First-principles data

Within transition-state theory with Eckart tunneling on ωB97M-V//ωB97X-D3(BJ), the gas-phase reaction Al(CH3CH(CH3)O)(CH3)2 + cyclo[OSiH2OSiH2OSiH2OSiH2] → Al(OSiH2OSiH2OSiH2OSiH2CH3)(CH3CH(CH3)O)(CH3) (second reactant: a molecular model of a siloxane ring of four Si; surface modeled: silica) (remark: not checked against measurements) is found to have a log10 of the per-collision reaction probability at 100 °C in the high-pressure limit of -12.1, a log10 of the per-collision reaction probability at 200 °C in the high-pressure limit of -11.3, a log10 of the per-collision reaction probability at 300 °C in the high-pressure limit of -10.8 and a log10 of the per-collision reaction probability at 400 °C in the high-pressure limit of -10.3. A Ga atom (bonded to 5 O; 2.70 Å from the defect) at interstitial H (charge +1; as a hydroxyl; nearest metals Zn at 2.6 Å, Ga at 2.7 Å, Zn at 2.8 Å, Zn at 2.8 Å and In at 2.9 Å) in amorphous In-Ga-Zn oxide (In:Ga:Zn = 5:1:6) was studied in DFT (r2SCAN) (remark: not checked against measurements; a learned potential made the glass; without the cell's charged background, about 0.2 eV higher per unit of positive charge; with the core hole its sign may differ), where its Ga 1s XPS binding energy shift (initial-state approximation) referenced to the mean of all Ga sites in the defect-free film equals 0.52 eV and its Ga 1s binding energy shift in the initial-state approximation, relative to the same atom without the defect equals 0.40 eV. The sodium interstitial (Na_i) in fluorite CaF2 (chemical potentials referenced to the elemental phases) was studied in hybrid DFT (HSE06) (remark: a lower state may be missing; not checked against measurements), where its formation energy for EF in the middle of the band gap equals -0.79 eV, its most stable charge state with the Fermi level at midgap equals 1 e, its energy of formation for net charge +1 with the electron chemical potential at the VBM equals -5.51 eV and its energy of formation for net charge 0 with the electron chemical potential at the VBM equals 3.50 eV. Within RPBE//r²SCAN+rVV10, the etch step (*O)3TiF + HF(g) + H2O(g) → (*O)2TiF2···*OH + H2O(g) (HF adding across the Ti-O back bond, with H2O as the proton's relay; Ti in place of the reacting Si atom) on α-cristobalite SiO2(101) surface with 4.9 single silanols/nm² (A_cell = 1.63 nm²) (remark: not checked against measurements; a better way to the gas may need less) is found to have an E_des of the gaseous product of 0.41 eV. gaseous NiS⁺ (quartet, cation of: nickel monosulfide) was studied in B2GP-PLYP-D3(BJ)//ωB97X-D3(BJ) (remark: the doublet is spin-contaminated, so the true gap may differ much), where its ΔEel(quartet → doublet) equals 0.19 eV. Within optB88-vdW//rev-vdW-DF2, Ti(N(CH3)2)/TiN(100) (N/Ti termination) (remark: the same calculation in rev-vdW-DF2 missed its lab check) is found to have a ΔEf [Ti(s), CH4(g), NH3(g), H2(g) reference] of 2.00 eV. Within ωB97M-V//ωB97X-D3(BJ), gaseous TeHCl (name: chlorohydridotellurium) is found to have a Te 5p weight in the hole orbital created by vertical ionization of 86 %, a Cl 3p weight in the hole orbital created by vertical ionization of 14 % and a r_rms (ionized orbital, vertical ionization) of 1.7 Å. Within HSE06 ΔSCF on r²SCAN geometries, an In atom (neighbours O at 2.19, 2.21, 2.23, 2.28 and 2.30 Å; H at 1.87 Å; nearest metal Ga at 3.14 Å; 1.87 Å from the defect) at interstitial H (charge -1; as H on metal; nearest metals In at 1.9 Å, In at 1.9 Å, Ga at 2.7 Å, Ga at 2.8 Å and Ga at 3.3 Å) in amorphous oxide of In and Ga in the atomic ratio 1:2 (remark: not checked against measurements; a learned potential made the glass; usually not the lowest form at this charge; without the cell's charged background, about 0.2 eV higher per unit of positive charge) is found to have an In 3d BE shift vs. mean In BE of the defect-free film of 0.29 eV. The band of the O-H stretch of weakly hydrogen-bonded OH bonded to three Mg (3 modes per cell) at the reacting site after the step O-H* + HfCl4 → O-HfCl3* + HCl on hydroxylated MgO(111), with 13.1 bridging OH per nm² (0.9 nm² per periodic cell) was studied in r²SCAN+rVV10 (remark: such values missed their lab check in r2SCAN+rVV10; the product may have lower forms), where its harmonic freq. (intensity-weighted avg.) equals 3716 1/cm and its harmonic frequency ω of the deuterated analog (D for H) equals 2706 1/cm. Within DD-PBE0 on HSE06 geometries, the oxygen vacancy (VO) in ordered Hf0.5Zr0.5O2 in Pc (polar orthorhombic phase, Hf and Zr in alternate (001) planes, charge +1, spin 1/2, on the O site with 1 Hf and 2 Zr at a mean 2.11 Å, about C1 symmetry, nucleus: Zr with 6 O at 2.01 to 2.25 Å, 3.94 Å from the atom with the most spin) is found to have a ⁹¹Zr quadrupole coupling constant CQ of -40.6 MHz and a Voronoi atomic spin population ρ of 0.152 electrons. Within DFT (PBEsol), Ce-doped polar orthorhombic ZrO2 (Pca2₁) with Ce on 6.25% of cation sites ((111) thin film under -2% epitaxial strain, equal biaxial, one Zr30Ce2O64 SQS supercell, single-domain, Cartesian 1 along the longest lattice vector of the polar cell, 3 along +P with fluorite as the zero of polarization) (remark: not checked against measurements) is found to have an elastic tensor component C44 of 80 GPa, an elastic tensor component C55 of 85 GPa and an elastic tensor component C66 of 121 GPa. Within DFT (r2SCAN), an O atom (bonded to 2 In, 1 Ga and 1 Zn; 3.80 Å from the defect) at an O vacancy holding one H (charge +1; as H on metal; the missing O was bonded to 2 In and 1 Ga; nearest metals Ga at 1.9 Å, In at 2.4 Å, In at 2.9 Å, Zn at 3.3 Å and Zn at 4.0 Å) in low-density non-crystalline InGaZnO4 (mass density 4.75 g/cm³) (remark: such values missed their lab check; a learned potential made the glass) is found to have a ¹⁷O quadrupolar coupling constant C_Q of -2.96 MHz and an asymmetry parameter η of the electric field gradient tensor of 0.87. Within LDA on rescaled PBEsol geometries, the (320) facet of Cu in Fm-3m (vicinal to (110), no surface reconstruction) (remark: not checked against measurements) is found to have a work function Φ of 4.70 eV. In the lab, Cu (Fm-3m) shows a work function of 4.7 eV (photoelectric). vacancy-compensated antipolar Pbca-Hf0.5Zr0.5O2 (6.25 cation% Al, 6.25 cation% Ga, 3.12% of O sites vacant) (fully relaxed Hf14Zr14Al2Ga2O62 supercell, one special quasi-random structure) was studied in r²SCAN+rVV10 (remark: not checked against measurements; the polar phase is strongly distorted), where its relative energy (polar Pca2_1 phase = 0) equals 14.5 meV per formula unit. The titanium interstitial (Ti_i) in baddeleyite-type HfO2 (μ_tot(q = +3) = 1 μB, μ_tot(q = +2) = 0 μB) was studied in DFT (r2SCAN) (remark: the spin is unsure; the host also self-traps holes; such barriers missed their lab check, and real ones can be far lower), where its classical barrier for hole capture at charge state +2 (configuration-coordinate diagram) equals 1.07 eV and its Marcus activation energy for hole capture by the defect in charge state +2 equals 0.75 eV. Within r²SCAN on HSE06 geometries, an iron substitutional on silicon (FeSi) in 4H-SiC in P6_3mc (4H polytype, charge 0, spin 2, on the hexagonal site of Si, about Cs symmetry, nucleus: C with 3 Si at 1.85 to 1.86 Å and 1 Fe at 1.98 Å, 1.98 Å from the atom with the most spin) is found to have a Voronoi atomic spin population ρ of 0.174 electrons. Within PBEsol on r²SCAN geometries, a recoiling Si atom in SiGe in F-43m (bonded to 4 Ge, 144-atom cell at 0 K, kicked along [-1 1 0.2], 43° from pointing at a bonded neighbour, on a line that passes 0.5 Å from the Si atom 3.9 Å ahead, one trajectory after a recoil of 11.9 eV) (remark: not checked against measurements) is found to have a total formation energy of the relaxed residual defects of 5.49 eV. Within ωB97X-D3(BJ), the transition state of the gas-phase reaction HfCpCl3 + Si(NH2)4 → Hf(NHSi(NH2)3)Cl3 + CpH (singlet path; second reactant: a molecular model of an amino group; surface modeled: silicon nitride) (remark: another of the model's groups binds in the highest saddle, which may lie too low) is found to have an abs(ν_imag) of 1198 1/cm, a Hf···N separation in the additional bonding contact between the reactants of 2.38 Å, an order of the additional hafnium-nitrogen bond between the two reacting species from Mayer analysis of 0.46 and a Hirshfeld charge of the first reactant fragment of -0.19 e. Within r²SCAN ΔSCF on r²SCAN+rVV10 geometries, a surface Pt atom (bonded to 9 Pt, and to O of the adsorbate; 0.1 Å above the adsorbate-free surface's top heavy atom; one of 3 alike) beside the adsorbed product of the step MoO2Cl2 → MoOCl2* + O* on clean Pt(111) (θ = 0.94 nm⁻²) (remark: its lab check passed, but had no case like this; the program warned about the relaxation's electronic state; the product may have lower forms) is found to have a BE(Pt 4f7/2) relative to the Fermi edge with single-line experimental calibration of 71.29 eV, a Pt 4f7/2 BE shift from the substrate signal of 0.23 eV, an initial-state contribution to the Pt 4f7/2 core-level shift relative to the substrate peak of 0.08 eV and a screening component of the substrate-referenced platinum 4f7/2 binding-energy shift of 0.15 eV. the gas-phase oxidative-addition pathway from W(CO)5 + SiH4 to WH(SiH3)(CO)5 was studied in PW6B95-D3(BJ) on a saddle from the learned potential OrbMol-v2 (remark: not checked against measurements; DFT didn't confirm this saddle), where its Eel(TS) − Eel(separated reactants) for singlet step 2 of 2 equals -93.9 kJ/mol. Within r²SCAN+rVV10, vacancy-compensated Be-doped wurtzite AlN (Be on 12.5% of cation sites, vacancies on 4.17% of N sites) (fully relaxed Al42Be6N46 supercell, one special quasi-random structure) is found to have a (Z*11 + Z*22)/2 of Al, mean, with axis 3 along c of 2.50 e, a mean Z*∥(Al), parallel to c of 2.65 e, a (Z*11 + Z*22)/2 of Be, mean, with axis 3 along c of 1.60 e, a mean Z*∥(Be), parallel to c of 1.69 e, a (Z*11 + Z*22)/2 of N, mean, with axis 3 along c of -2.49 e and a mean Z*∥(N), parallel to c of -2.64 e. the second intermediate in the aqueous cleavage of the Si-Ge bond of SiH2(GeH3)-GeH3 (a cluster model of SiGe) by HF with acetic acid (3 further explicit waters, etchant at 1 mol/L, its parts already together, associative path; at this point: with the bond broken and a new group on the center) was studied in B3LYP-D4/C-PCM, where its d(Si–Ge) for the bond to the leaving group equals 3.603 Å, its length of the new Si-F bond equals 1.660 Å and its bond angle between the newly attached and departing groups equals 160 °. Within DFT (PBEsol), t-phase Hf0.5Zr0.5O2 (space group P42/nmc) with 6.25 cation% Te (fully relaxed Hf15Zr15Te2O64 supercell, one special quasi-random structure) (remark: the same calculation in r2SCAN+rVV10 missed its lab check) is found to have a relative energy (polar Pca2_1 phase = 0) of 63.1 meV per formula unit. Within CCSD(T)//PBE0-D3(BJ), the gas-phase reaction Ti(NMe2)4 + H2O → Ti(NMe2)3(OH) + HNMe2 (remark: not checked against measurements; the barrier from the reactants' complex may be much higher) is found to have an enthalpy of activation at 298 K (one step, relative to separated reactants) of 1.0 kJ/mol. Within ωB97M-V/C-PCM//B3LYP-D4, the aqueous cleavage of the Si-N bond of Si(NHSiH3)(NH2)2-NH2 (a cluster model of silicon nitride) by HF with H3O⁺ (3 further explicit waters, etchant at 1 mol/L, its parts already together, associative path) (remark: this method missed its lab check) is found to have a relative Gibbs energy of the pre-reactive complex (25 °C, separated reactants as zero) of -41.4 kJ/mol, an activation free energy from the separated reactants to the first transition state (Si–O bond formation) at 25 °C of -32.6 kJ/mol, a Gibbs free energy of the first intermediate (adduct) relative to the separated reactants at 25 °C of -55.8 kJ/mol, a ΔG(separated reactants → adduct Int2) at 25 °C of -86.2 kJ/mol, a ΔG(TS3, 2 H transfers) vs. separated reactants at 25 °C of -62.8 kJ/mol and a ΔG(INT3, adduct) vs. separated reactants at 25 °C of -102.6 kJ/mol. gaseous SeMeCl (name: chloro(methyl)selenium) was studied in B2GP-PLYP-D3(BJ)//ωB97X-D3(BJ) (remark: not checked against measurements), where its vertical IE equals 8.82 eV, its ionization energy (adiabatic) equals 8.74 eV and its EA_adiab equals 1.44 eV. S at the Σ19 (116)[1-10] symmetric tilt grain boundary in bcc Mo (1.63 solute atoms per nm²) was studied in DFT (PBEsol) (remark: the same calculation in r2SCAN missed its lab check), where its E_seg at the most stable site (reference: most stable site in bulk Mo, negative = bound) equals -3.01 eV. Within B2GP-PLYP-D3(BJ)//ωB97X-D3(BJ), the gas-phase ion-pair formation e⁻ + SnCl3(OEt) → SnCl3⁻ + OEt⁺ (rearranged) + e⁻ (remark: not checked against measurements) is found to have a 0 K thermochemical threshold energy of 5.27 eV. Within r²SCAN with half a core hole, an O atom (neighbours Ga at 1.92 Å (which has 5 O), Ga at 1.96 Å (3 O), Ga at 2.03 Å (5 O), Ga at 2.10 Å (5 O); 3.53 Å from the defect) at an O vacancy (charge 0; the missing O was bonded to 3 Ga; nearest metals Ga at 1.2 Å, Ga at 1.9 Å, Ga at 2.5 Å, Ga at 3.3 Å and Ga at 3.4 Å) in Ga2O3 in the amorphous state (broadening of 1 eV, energy axis shifted so the ZnO peak matches experiment) (remark: not checked against measurements; a learned potential made the glass; includes a lasting rearrangement of the glass) is found to have an oxygen K-edge photoabsorption cross section at peak 1 of 6 of 1.01 Mb, a peak absorption cross section at the oxygen K edge (2nd peak out of 6) of 0.90 Mb, a σ_abs at the 3rd of 6 O K-edge peaks of 0.82 Mb, a photoabsorption cross-section σ at O K-edge peak 4 of 6 of 1.22 Mb, a photoabsorption cross-section σ at O K-edge peak 5 of 6 of 0.52 Mb and a photoabsorption cross-section σ at O K-edge peak 6 of 6 of 0.50 Mb. An O atom (bonded to 1 Ga and 3 Zn; 2.83 Å from the defect) at an O vacancy holding one H (charge +1; as H on metal; the missing O was bonded to 2 Ga and 1 Zn; nearest metals Ga at 1.7 Å, Zn at 1.8 Å, Ga at 3.0 Å, Zn at 3.5 Å and Zn at 3.5 Å) in amorphous Ga-Zn oxide (Ga:Zn = 1:5) was studied in DFT (r2SCAN) (remark: such values missed their lab check; a learned potential made the glass; includes a lasting rearrangement of the glass), where its ¹⁷O quadrupolar coupling constant C_Q equals 2.81 MHz and its asymmetry parameter η of the electric field gradient tensor equals 0.76. Within HSE06 on r²SCAN+rVV10 geometries, La–Ge co-doped polar o-phase ZrO2 (Pca2_1) with La on 12.5% and Ge on 6.25% of cation sites, compensated by vacancies on 3.12% of O sites (stress-free, single Zr26La4Ge2O62 special quasirandom structure, collective polarization reversal through the Pbcm intermediate with oxygen crossing the cation planes) (remark: not checked against measurements; the polar phase is strongly distorted; a more distorted form of the stress-free polar phase is lower; includes an atom's hop to another site) is found to have a ferroelectric switching barrier of 210.9 meV per formula unit. The carbon-vacancy pair (CO–VO) in bixbyite Y2O3 (lowest-energy structure on the migration pathway) was studied in DFT (r2SCAN) (remark: a rival form or path lies close; not checked against measurements), where its defect relaxation volume for q = 0 equals -0.7 Å^3.